With B3LYP-D4/C-PCM with no outer waters, we obtain for [Hf(SO₄)₂(H₂O)₄] in aqueous solution (dodecahedral, singlet, ligand bound by 4 sulfuryl O; ligand, in any protonation state: sulfate) a shortest bond length from Hf to the ligand's sulfuryl O of 2.167 Å, a longest bond length from Hf to the ligand's sulfuryl O of 2.212 Å, a shortest bond length from Hf to water of 2.208 Å and a longest bond length from Hf to water of 2.274 Å.